Calculated properties

According to DFT-r2SCAN, Vac_Ti-Zr_Ti in alpha-Ti (in the lowest form on its migration path) (remark: a rival form or path lies close; the same calculation in PBEsol missed its lab check) has a P_min, lowest principal value of the elastic dipole tensor P_ij (P > 0 for expansion) of -4.2 eV, a second-largest principal component of the elastic dipole tensor (positive if the defect expands the lattice) of -0.3 eV and a maximum eigenvalue of the elastic dipole tensor P_ij (positive = expansive) of 1.8 eV.
At the r2SCAN+rVV10 level, the band of the O-H stretch of hydrogen-bonded OH2 bonded to Al (the 4th highest in wavenumber of 6 such; one mode per cell) on AlN(0001) with OH and H2O coadsorbed in a 3:1 ratio and occupying all top-layer Al sites (1.0 nm² cell) (remark: the slab has an unscreened polarization field; noisy force constants) shows a Cartesian interatomic force constant along the bond of 28.1 eV/Å².
According to harmonic transition-state theory on RPBE//rev-vdW-DF2, the reaction NH* → H* + N* on Al/Ni-terminated NiAl(110) precovered with 10.7 O per nm² (0.94 nm² cell) (remark: the surface itself rearranges; the layer rearranges into a higher form than its reference, and a lower one may exist) has a lg(k_fwd/s⁻¹) at 200 °C of 1.1, a lg(k_fwd/s⁻¹) at 300 °C of 3.3 and a lg(k_fwd/s⁻¹) at 400 °C of 4.8.
According to r2SCAN on r2SCAN+rVV10 geometries, a Cl atom (bonded to Al; one of 3 alike) of gaseous aluminium trichloride (AlCl3) (isolated molecule) has a Bader charge on Cl in the ground state of -0.78 e and a final-state partial charge on Cl from Bader analysis, including the charge of the core hole of 0.06 e.
At the harmonic transition-state theory on optB88-vdW//rev-vdW-DF2 level, the reaction MoF* + H* → Mo* + HF* on Si-terminated tetragonal MoSi2(112) (remark: the same calculation in rev-vdW-DF2 missed its lab check on barriers; the saddle is only one stage's, and another may be higher; DFT didn't follow the whole path) shows a base-10 logarithm of the per-site forward rate constant in s⁻¹ at 200 °C and unit coverages of -9.5, a base-10 logarithm of the per-site forward rate constant in s⁻¹ at 300 °C and unit coverages of -5.5, a base-10 logarithm of the per-site forward rate constant in s⁻¹ at 400 °C and unit coverages of -2.7 and a log10(k_rev/s⁻¹) at 300 °C, per site at unit coverages of 12.4.
According to r2SCAN+rVV10//rev-vdW-DF2, the CH2OH adsorbate on Pt(111) (remark: the same calculation in rev-vdW-DF2 missed its lab check) has a ΔE_form with CH4, H2O and H2 gases as the energy reference of 0.78 eV.
At the HSE06 on r2SCAN geometries level, a Ga atom (bonded to 5 O at 1.91 to 2.01 Å) in InGaZnO4 with an amorphous structure (defect-free, quenched sample 6) (remark: such values missed their lab check; a learned potential made the glass) shows a ⁷¹Ga quadrupolar coupling constant C_Q of 23.1 MHz.
At the r2SCAN+rVV10 level, a stack of α-In2Se3-type Ga2Se3 (fourfold side down), α-In2Se3-type Ga2Se3 (fourfold side up) and α-In2Se3-type Ga2Se3 (fourfold side down) (bottom to top) in AbBcA BaCcB CaAbC stacking (sites lettered from the bottom, anions in capitals) (remark: not checked against measurements) shows an electrostatic potential offset of layer 2 relative to layer 1 (averaged over each layer's atoms, layers labelled from the bottom) of 40.5 mV, an areal density of electrons transferred upward from layer 1 to layer 2 of -0.92 ×10¹² cm⁻², an electrostatic potential offset of layer 3 relative to layer 2 (averaged over each layer's atoms, layers labelled from the bottom) of -24.3 mV and an areal density of electrons transferred upward from layer 2 to layer 3 of 0.64 ×10¹² cm⁻².
According to r2SCAN+rVV10, Gd-doped rocksalt Al0.75Sc0.25N with 16.7% of the cation sites substituted (stress-free, one quasi-random Al28Sc12Gd8N48 cell) (remark: this method missed its lab check) has an energy above the wurtzite phase of 192.2 meV per formula unit.
According to ωB97X-D3(BJ), gaseous FeCp(CO)2⁻ (singlet, anion of: dicarbonyl(cyclopentadienyl)iron) has a minimum Fe–C distance between central atom and ligand of 1.722 Å, a maximum centre-to-ligand Fe–C distance of 2.109 Å, a bond angle ∠(C–Fe–C) of 90 ° and a carbon–iron–cyclopentadienyl angle of 135 °.
At the LAK level, hexagonal CuLuSn (P63mc) (r2SCAN structure) shows a ballistic conductance per unit area across the (0001) plane of 0.0857 ×10¹⁵ S/m², a ballistic conductance per unit area across the (10-10) plane of 0.145 ×10¹⁵ S/m², a ballistic conductance per unit area across the (11-20) plane of 0.149 ×10¹⁵ S/m² and a ballistic conductance per unit area across the (10-11) plane of 0.136 ×10¹⁵ S/m².
At the HSE06 on r2SCAN+rVV10 geometries level, polar orthorhombic (Pca21) ZrO2 with Nd on 6.25% of the cation sites and compensating vacancies on 1.56% of the O sites (stress-free, one quasi-random Zr30Nd2O63 cell, uniform polarization reversal with oxygen crossing the cation planes, through Pbcm) (remark: 4f levels left out) shows a calculated bandgap (at the transition state) of 4.77 eV.
At the transition-state theory on rev-vdW-DF2//r2SCAN+rVV10 level, the reaction [C4H9O3P]H* + Hf(OtBu)4 → [C4H9O3P]Hf(OtBu)3* + tBuOH (Hf(OtBu)4 = tetrakis(tert-butoxo)hafnium) at a full inhibitor layer of butylphosphonic acid (bound by BuPO3H2 + OH* → PC4H10O3* + H2O; 3.4 per nm²) on a-SiO2 slab with 4.1 surface OH per nm² (1.45 nm² cell, gas at 10 Pa) (remark: not checked against measurements; crowded by its periodic images; from a constrained structure, not a true saddle; one patch of a glass that a learned potential made; the slab has a lower form; the top may be a constrained point on the way into the layer; with estimated vibrations) shows an Arrhenius activation energy for reaction from the adsorbed state (250 °C) of 0.79 eV and a log10 of the surface reaction rate constant relative to the adsorbed state, k in s⁻¹, T = 250 °C of 1.2.
According to ωB97M(2)//PBE0-D3(BJ), gaseous RuOF (remark: a ground state's spin is unsure) has an energy of the quartet relative to the doublet of 48.0 kJ/mol.
According to harmonic transition-state theory on r2SCAN+rVV10//rev-vdW-DF2, the surface reaction Mo(C6H6)(CO)3(ads) + O(ads) → Mo(C6H6)(CO)2(ads) + CO2(ads) on Mo(110) (remark: the same calculation in rev-vdW-DF2 missed its lab check on barriers) has a base-10 logarithm of the per-site forward rate constant in s⁻¹ at 200 °C and unit coverages of -12.6, a base-10 logarithm of the per-site forward rate constant in s⁻¹ at 300 °C and unit coverages of -8.0, a base-10 logarithm of the per-site forward rate constant in s⁻¹ at 400 °C and unit coverages of -4.8 and a log10(k_rev/s⁻¹) at 300 °C, per site at unit coverages of 2.5.
At the rev-vdW-DF2 level, AlHCl* → AlH* + Cl* on Al/Rh-terminated RhAl(110) (remark: this method puts whole depositions too far uphill; a bond is so stretched that an adsorbate may be little more than its pieces) shows a reaction energy at infinite separation of the adsorbed species of 0.67 eV.
According to rev-vdW-DF2//r2SCAN+rVV10, the reaction [C2H3O2]* + Mo(PhEt)2 → [C2H3O2]Mo(PhEt)* + PhEt (Mo(PhEt)2 = bis(ethylbenzene)molybdenum) at a full inhibitor layer of acetic acid (bound by AcOH + OH* → C2H3O2* + H2O; 5.4 per nm²) on a-Al2O3 slab with 7.2 surface OH per nm² (1.11 nm² cell) (remark: not checked against measurements; an unconfirmed saddle; one patch of a glass that a learned potential made; the reference layer relaxed to a lower form; the slab has a lower form) has an E_TS − E(separated reactants) of 0.79 eV and a transition-state energy relative to the adsorbed state of 1.46 eV.
According to r2SCAN-D4//ωB97X-D3(BJ), the gas-phase dissociative electron attachment e⁻ + SnMe(OMe)2 → Sn(OMe)2 + CH3⁻ (remark: not checked against measurements) has a thermodynamic threshold (T = 0 K) of 0.87 eV.
At the LAK on r2SCAN geometries level, a Zn atom (neighbours O at 1.92, 1.98, 1.98 and 2.00 Å; H at 1.70 Å; nearest metal Zn at 2.83 Å; 1.7 Å from the defect) at interstitial H (charge 0; as H on metal; nearest metals Zn at 1.7 Å, In at 2.3 Å, In at 2.5 Å, In at 3.1 Å and Zn at 3.2 Å) in amorphous In-Ga-Zn-O (In:Ga:Zn = 5:1:6) (remark: a learned potential made the glass; the structure isn't a minimum in HSE06; this form is never the stable one in HSE06) shows a s-orbital spin population in the atom's PAW sphere of -0.014 electrons, a p contribution to the atom's net spin in its projector augmented-wave (PAW) sphere of -0.009 electrons and a d spin density integrated over the atom's PAW sphere of 0.110 electrons.
At the DFT-PBEsol level, hexagonal Bi2Nb3S6 (P63/mcm) (r2SCAN structure) shows a ⟨v_F⟩ of 3.99 ×10⁵ m/s.
At the DFT-r2SCAN level, a Zn atom (bonded to 4 O; 3.61 Å from the defect) at interstitial H (charge -1; as H on metal; nearest metals In at 1.8 Å, In at 2.0 Å, In at 3.0 Å, Ga at 3.0 Å and Zn at 3.2 Å) in amorphous In-Ga-Zn oxide (In:Ga:Zn = 2:1:2) (remark: not checked against measurements; a learned potential made the glass; usually not the lowest form at this charge; without the cell's charged background, about 0.2 eV higher per unit of positive charge; with the core hole its sign may differ) shows an initial-state contribution to the Zn 1s binding energy shift from the average over Zn atoms in the defect-free film of -0.41 eV and a change in the atom's initial-state Zn 1s binding energy on introducing the defect of -0.08 eV.
At the PBE0-D3(BJ)/SMD//B3LYP-D4 level, the aqueous cleavage of the Ge-Ge bond of GeH3-GeH3 (a cluster model of germanium) by HF2⁻ (3 further explicit waters, etchant at 1 mol/L, direct path with no adduct) (remark: this method missed its lab check; the change with temperature is unreliable; rough, as its top isn't a saddle; ωB97M-V's barriers for Ge and SiGe are far above those from measured etch rates) shows a log10(k_Eyring/s⁻¹) per bond at 80 °C with 1 mol/L etchant of -10.7.
At the optB88-vdW//r2SCAN+rVV10 level, the reaction Ge-H* + PCl3 → Ge-Cl* + PHCl2 on Ge(100)-(2×1), with one H on each dimer atom (1.28 nm² cell) (remark: not checked against measurements) shows a reaction energy with the products still adsorbed, referenced to the separated reactants of -0.85 eV, an overall reaction energy, separated reactants to separated products of -0.47 eV and an energy required to desorb the gaseous product of 0.37 eV.
At the r2SCAN+rVV10 level, one K atom on suspended graphene containing a single C vacancy (where it lands) (remark: this method missed its lab check) shows a distance from the sheet's mid-plane of 2.45 Å.